First-principles data

DFT-r2SCAN run on Ir (space group Fm-3m), under uniaxial compression along [100], all other stress components relaxed finished: elastic modulus E in the small-strain limit = 492 GPa
DFT-r2SCAN run on TiSi2 (space group Fddd), C54 phase, b < a < c, uniaxial tension along [010], all other stress components relaxed finished: elastic modulus E in the small-strain limit = 322 GPa
DFT-r2SCAN run on Ta (space group Im-3m), stretched along [221], otherwise unconstrained finished: elastic modulus E in the small-strain limit = 189 GPa
DFT-r2SCAN run on Al (space group Fm-3m), under uniaxial compression along [111], all other stress components relaxed finished: elastic modulus E in the small-strain limit = 124 GPa